According to harmonic transition-state theory on rev-vdW-DF2, the reaction CO* → C* + O* on Al-terminated γ-TiAl(110) precovered with 17.5 Al per nm² (cell cross-section 1.37 nm^2) (remark: this method missed its lab check on clean surfaces' barriers) has a log10 of the forward rate constant in s⁻¹ at 200 °C of 12.0, a log10 of the forward rate constant in s⁻¹ at 300 °C of 12.2, a log10 of the forward rate constant in s⁻¹ at 400 °C of 12.3, a log10(k<sub>rev</sub>/s⁻¹) at 300 °C, per site at unit coverages of -2.9 and a log10 of the reactive sticking coefficient at 300 °C of 0.0.

At the harmonic transition-state theory on r²SCAN+rVV10//rev-vdW-DF2 level, the reaction Ti(N(CH3)2)3(Cp)* → Ti(N(CH3)2)3* + (Cp)* on Si-terminated C54-TiSi2(111) precovered with 3.3 N(CH3)2 per nm² (cell cross-section 1.82 nm^2) (remark: the same calculation in rev-vdW-DF2 missed its lab check on clean surfaces' barriers; may be too fast, as any rise to the separated fragments isn't counted) shows a log10 of the forward rate constant in s⁻¹ at 200 °C of -14.2, a log10 of the forward rate constant in s⁻¹ at 300 °C of -9.7, a log10 of the forward rate constant in s⁻¹ at 400 °C of -6.5 and a log10 of the reactive sticking coefficient at 300 °C, neglecting site blocking by the layer of -22.0.